Nb6GaSn (No. 38) by DFT (r2SCAN) -> plasma frequency 2.90 eV, rms Fermi velocity 3.24 ×10⁵ m/s, resistivity times mean free path 20.8 ×10⁻¹⁶ Ω m², lowest plasma frequency 2.29 eV, highest plasma frequency 3.44 eV, resistivity times mean free path along best axis 15.0 ×10⁻¹⁶ Ω m²
Y6InSe3 (No. 11) by r²SCAN+rVV10 -> formation energy -1.31 eV/atom
Ca2BiNbO6 (No. 36) by r²SCAN shifted to the HSE06 gap -> refractive index at long wavelengths 1.99, electronic permittivity 3.98, refractive index at 589 nm 2.04, birefringence at long wavelengths 0.094, birefringence at 589 nm 0.103, Abbe number 30
Tl2TcBr2Cl4 (No. 139) by r²SCAN+rVV10 -> nearest neighbours (Tc–Cl) 2.35 Å, nearest neighbours (Tc–Br) 2.51 Å, nearest neighbours (Tl–Br) 3.48 Å
La6Au2S (No. 14) by DFT (r2SCAN) -> field gradient Vzz (S) 0.47 ×10²¹ V/m², field gradient's asymmetry (S) 0.37, quadrupole coupling size (S) 0.789 MHz, highest NQR line (S) 0.403 MHz
Li3BaP2 (No. 12) by DFT (r2SCAN) -> electrons per atom (filled shells, Ba 5p) 6.0, band centre from the valence band top (filled shells, Ba 5p) -13.35 eV, electrons per atom (filled shells, P 3p) 4.7, band centre from the valence band top (filled shells, P 3p) -1.97 eV
Sc2ZrAu4Zn2 (No. 38) by DFT (r2SCAN) -> quadrupole coupling size (Zr) 7.31 MHz, highest NQR line (Zr) 2.19 MHz, field gradient Vzz (Zn) -2.73 ×10²¹ V/m², field gradient's asymmetry (Zn) 0.40, quadrupole coupling size (Zn) 8.04 MHz, highest NQR line (Zn) 2.34 MHz
Al5Si (No. 8) by DFT (r2SCAN) -> mean Bader charge (Al) 0.28 e, mean Bader charge (Si) -1.39 e
Sc4Pt3Ge (No. 166) by DFT (r2SCAN) -> plasma frequency 4.96 eV, rms Fermi velocity 5.51 ×10⁵ m/s, resistivity times mean free path 11.4 ×10⁻¹⁶ Ω m², lowest plasma frequency 4.33 eV, highest plasma frequency 5.25 eV, resistivity times mean free path along best axis 10.3 ×10⁻¹⁶ Ω m²
BaErAgS3 (No. 12) by DFT (r2SCAN) -> mean Bader charge (Ag) 0.38 e, mean Bader charge (Ba) 1.47 e, mean Bader charge (Er) 1.99 e, mean Bader charge (S) -1.28 e
PbMgTeO6 (P-31c) by DFT (r2SCAN) -> electron mass (in the ab plane) 0.25 m_e, electron mass (along c) 0.20 m_e
EuAu (No. 62) by DFT (r2SCAN) -> volume 27.1 Å³/atom
K2Pt(H2O2)(CN)4 (No. 15) by DFT (r2SCAN) -> bulk over shear modulus 2.36, longitudinal sound speed 3.20 km/s, transverse sound speed 1.66 km/s, mean sound speed 1.86 km/s, Debye temperature 221 K, minimum lattice thermal conductivity 0.58 W/(m K)
Sc4Ni3Ir (No. 47) by DFT (r2SCAN) -> bulk modulus 130 GPa
Cu3Zn2 (No. 166) by DFT (r2SCAN) -> resistivity times mean free path along worst axis 7.95 ×10⁻¹⁶ Ω m²
Zr2VSe4 (No. 12) by DFT (r2SCAN) -> states at the Fermi level per eV per atom of its element (Zr 4d) 0.86, states at the Fermi level per eV per atom of its element (V 3d) 0.43, states at the Fermi level per eV per atom of its element (Se 4p) 0.092
SrRuGa4 (No. 51) by DFT (r2SCAN) -> electrons per atom (filled shells, Ru 4d) 7.5, band centre from the Fermi level (filled shells, Ru 4d) -2.31 eV, electrons per atom (filled shells, Ga 4s) 1.2, band centre from the Fermi level (filled shells, Ga 4s) -6.07 eV, electrons per atom (filled shells, Ga 4p) 2.1, band centre from the Fermi level (filled shells, Ga 4p) -3.01 eV
ScTiV2O6 (No. 146) by r²SCAN+U -> quadrupole coupling size (Ti) 6.28 MHz, highest NQR line (Ti) 1.35 MHz
Ba8Pd3Pt2 (No. 12) by DFT (r2SCAN) -> elastic constant (C44) 7.4 GPa, elastic constant (C55) 8.2 GPa, elastic constant (C66) 10.8 GPa, elastic constant (C15) -0.5 GPa, elastic constant (C25) 1.0 GPa, elastic constant (C35) 1.0 GPa
La2Ir2CuSi3 (No. 38) by DFT (r2SCAN) -> electrons per atom (filled shells, La 5d) 2.3, band centre from the Fermi level (filled shells, La 5d) -2.75 eV, electrons per atom (filled shells, La 4f) 0.2, band centre from the Fermi level (filled shells, La 4f) -2.14 eV, electrons per atom (filled shells, Ir 5d) 8.0, band centre from the Fermi level (filled shells, Ir 5d) -3.60 eV
SrMn6Ge6 (No. 65) by DFT (r2SCAN) -> net magnetic moment 0.00 μB/atom
SnB2S4 (Cccm) by DFT (r2SCAN) -> hole mass (along c) 0.46 m_e, hole mass (along a) 0.51 m_e, hole mass (along b) 3.2 m_e
Ca5Sn2Sb (No. 140) by DFT (r2SCAN) -> field gradient Vzz (Sn) 21.2 ×10²¹ V/m², field gradient's asymmetry (Sn) 0.28, field gradient Vzz (Sb) 0.32 ×10²¹ V/m², field gradient's asymmetry (Sb) 0.00, quadrupole coupling size (Sb) 4.22 MHz, highest NQR line (Sb) 1.27 MHz
MgMoF6 (P-31c) by r²SCAN+U -> energy above hull 10 meV/atom, density 3.83 g/cm³